DFT results

1. Au₃V in P4/mmm, no. 123: HSE (remark: not the ground state; doubtful; without LO-TO splitting) highest phonon wavenumber at q = 0 (without LO–TO splitting) 245 cm^-1
2. InLaSc in P4/nmm, no. 129: GGA-PBEsol (remark: without LO-TO splitting) highest phonon wavenumber at q = 0 (without LO–TO splitting) 202 cm^-1
3. ReFePd in P3m1: PET-OMat-S (machine-learned potential) (remark: not the ground state; without LO-TO splitting) highest phonon wavenumber at q = 0 (without LO–TO splitting) 270 cm^-1
4. C₄MoSi₂W in P3m1, no. 156, +1% uniaxial strain along [0001]: PET-OMat-S (machine-learned potential) (remark: without LO-TO splitting) highest phonon wavenumber at q = 0 (without LO–TO splitting) 782 cm^-1
5. RbRhTe₂ in R3̄m, no. 166, on the lattice of KRhTe2: GGA-PBEsol (remark: without LO-TO splitting) highest phonon wavenumber at q = 0 (without LO–TO splitting) 205 cm^-1
6. HfO₂ in C2/m, no. 12: GGA-PBEsol (remark: doubtful: two programs disagree under PBEsol; without LO-TO splitting) highest phonon wavenumber at q = 0 (without LO–TO splitting) 779 cm^-1 [expt.: HfO2 (monoclinic, P21/c): highest zone-centre phonon 774 cm⁻¹ (highest Raman-active mode, Raman spectroscopy)]
7. InMg₇ in P6̄m2, no. 187: BEEF-vdW (remark: without LO-TO splitting) highest phonon wavenumber at q = 0 (without LO–TO splitting) 259 cm^-1
8. IrO₂Pd in R3̄m, no. 166: PET-OMAD-S (machine-learned potential) (remark: without LO-TO splitting) highest phonon wavenumber at q = 0 (without LO–TO splitting) 660 cm^-1
9. NiPt₃ in Pmmm, no. 47, on the lattice of NiCu3: r²SCAN (remark: without LO-TO splitting) highest phonon wavenumber at q = 0 (without LO–TO splitting) 362 cm^-1
10. MoCo2 in Immm, +2% biaxial strain in the (001) plane: PET-OMat-S (machine-learned potential) (remark: without LO-TO splitting) highest phonon wavenumber at q = 0 (without LO–TO splitting) 221 cm^-1
11. CsAgAlF6 in C2: SevenNet-0 (machine-learned potential) (remark: doubtful; without LO-TO splitting) highest phonon wavenumber at q = 0 (without LO–TO splitting) 491 cm^-1
12. Al₄In₂P₃Sb₃ in P3m1, no. 156, on the lattice of In2Ga4P3Sb3: GGA-PBEsol (remark: without LO-TO splitting) highest phonon wavenumber at q = 0 (without LO–TO splitting) 442 cm^-1